Calculated properties

NiO, nanosheet, -1.5% biaxial strain in its plane by DFT (PBEsol) => theoretical energy gap 0.00 eV